First-principles data

decomposition of Ti(C6H6)2* to Ti(C6H6)* + C6H6* on C54-structured TiSi2(111) with Si termination and a precoverage of 3.9 N(CH3)2/nm², 1.82 nm² cell | rev-vdW-DF2 (remark: the barrier may be too high, as the path starts above the reactants' lowest state; the layer rearranges into a higher form than its reference, and a lower one may exist; the search may have missed a lower arrangement of the layer; DFT didn't follow the whole path) | length of the breaking Ti-C bond in the transition state 2.29 angstrom | magnitude of the imaginary frequency at the transition state in the rigid-slab approximation 117 cm^-1 | net Bader charge of the adsorbate at the transition state 0.39 e | zero-point energy correction to the forward activation energy 0.04 eV